Task: estimate the transition-state theory on r2SCAN+rVV10 result for the reaction Ru(EtCp)2 → C14H17Ru* + H* (by C-H scission; Ru(EtCp)2 = bis(ethylcyclopentadienyl)ruthenium) at a full inhibitor layer of butanal (bound by butanal → C4H7O* + ½ H2; 4.0 per nm²), less one molecule per cell, on W(110) (clean surface) (in-plane cell area 1.48 nm², pressure of the gas 10 Pa) (remark: not checked against measurements; assumes that the H is carried off; with estimated vibrations).
Answer: log10 of net reaction events per site per second at 150 °C, disregarding competing reactions 4.2, log10 of net reaction events per site per second at 250 °C, disregarding competing reactions 3.7 and log10 of net reaction events per site per second at 350 °C, disregarding competing reactions 3.1